DFT results

We ran GGA-PBEsol on Ag₂BaSiSTe₃ in Cm and found that its incompressibility is 36 GPa.

We ran GGA-PBEsol on TaZrMo2P4 in Amm2 and found that its incompressibility is 201 GPa.